Calculated properties

## monolayer phosphorene/Al(110)
r2SCAN+rVV10 results
change of vacuum level on adding the sheet: 0.514 eV